First-principles data

HfAu5Al4 [#123] by r2SCAN+SOC → formation energy -0.36 eV/atom
FeS [#194] by PET-OMat-S (machine-learned potential) → formation energy -0.25 eV/atom [experimental value: FeS (α, P-62c): formation enthalpy -0.5182 eV/atom (298 K)]
half-Heusler ZrPdGe [F-43m] by GGA-PBEsol → formation energy -0.82 eV/atom
Ca2In2S5 [#164] by DFT-LDA → formation energy -1.38 eV/atom
Ga2Al2As3Sb [#160] by GGA-PBEsol → formation energy -0.30 eV/atom
MgIr2Ga [Fm-3m] by GGA-PBEsol → formation energy -0.42 eV/atom
InAlBAs3 [P3m1] by r2SCAN meta-GGA → formation energy -0.09 eV/atom
Zn2Cd2SSeTe2 [#42] by GGA-PBEsol → formation energy -0.49 eV/atom
Sn4PbSe5 [#87] by GGA-PBEsol → formation energy -0.46 eV/atom
Ta2GeSi3 [#5] by GGA-PBEsol → formation energy -0.46 eV/atom
YCoAl2 [#63] by DFT-LDA (remark: doubtful: it includes the strain energy of another functional's geometry) → formation energy -0.58 eV/atom
PdCuIn2 [#225] by RPA@r2SCAN → formation energy -0.28 eV/atom